- the reaction N2H4* + O* → NH2NH* + OH* on Mo(110): RPBE//rev-vdW-DF2 (remark: not checked against measurements) surface reaction energy ΔE, each adsorbate in its own cell -0.02 eV
- gaseous RhCp(CO)(PMe3), name: carbonyl(cyclopentadienyl)(trimethylphosphine)rhodium: PBE0-D3(BJ)//ωB97X-D3(BJ) (remark: not checked against measurements) vertical IP 6.58 eV, adiabatic ionization energy 6.26 eV